Crystal; Space group; Case; Method; ρ₀λ product along a (constant mean free path approximation) [×10⁻¹⁶ Ω m²]; ρλ along the c axis at constant λ [×10⁻¹⁶ Ω m²]; Constant-mean-free-path ρλ (harmonic mean over the three principal axes) [×10⁻¹⁶ Ω m²]
PdTiGe; P-62m; r2SCAN-relaxed structure; PBEsol; 57.5; 34.9; 47.3
LaCu4P3; P4/nmm; r2SCAN structure; PBEsol; 28.8; 34.8; 30.5